First-principles data

r2SCAN+rVV10 gives atomic O adsorbed on hydroxylated monoclinic HfO2(-111), with 2.3 terminal OH, 2.3 bridging OH and 2.3 H2O per nm² (coverage of 0.76 × 10¹⁴ cm⁻²) a d_min(O_ads-Hf_surf) of 2.12 Å and a shortest O(ads)–O(surf) bond of 1.48 Å.